{"formula": "amorphous mixed oxide of indium, gallium and zinc in the atomic proportions 4:1:1", "case": "In atom (bonded to 4 O and 1 H; to 5 O without the defect; 2.03 Å from the defect) at an O vacancy holding one H (charge +1; as H on metal; the missing O was bonded to 4 In; nearest metals In at 2.0 Å, In at 2.1 Å, In at 2.2 Å, In at 2.8 Å and In at 3.7 Å)", "xc": "LAK on r2SCAN geometries", "remark": "such values missed their lab check, which had only other elements; a learned potential made the glass", "quadrupole coupling C_Q of ¹¹⁵In [MHz]": 295}
{"formula": "amorphous InGaZnO4 (cooled at 270 K/ps)", "case": "In atom (bonded to 4 O; 3.66 Å from the defect) at an O vacancy (charge +2; the missing O was bonded to 1 In, 1 Ga and 1 Zn; nearest metals In at 1.9 Å, Zn at 2.0 Å, Ga at 2.5 Å, Ga at 3.1 Å and Ga at 3.3 Å)", "xc": "r²SCAN", "remark": "such values missed their lab check, which had only other elements; a learned potential made the glass", "quadrupole coupling C_Q of ¹¹⁵In [MHz]": 282, "field-gradient asymmetry η": 0.36}
{"formula": "amorphous mixed oxide of indium, gallium and zinc in the atomic proportions 4:2:3", "case": "In atom (bonded to 6 O at 2.08 to 2.40 Å) (the higher in coupling of 2 such), pristine structure from quench run 2", "xc": "r2SCAN with semicore states", "remark": "such values missed their lab check, which had only other elements; a learned potential made the glass", "quadrupole coupling C_Q of ¹¹⁵In [MHz]": 291}
{"formula": "amorphous In-Ga oxide (In:Ga = 3:1)", "case": "In atom (bonded to 5 O at 2.07 to 2.29 Å), defect-free, quenched sample 4", "xc": "r²SCAN", "remark": "such values missed their lab check, which had only other elements; a learned potential made the glass", "quadrupole coupling C_Q of ¹¹⁵In [MHz]": 137, "field-gradient asymmetry η": 0.74}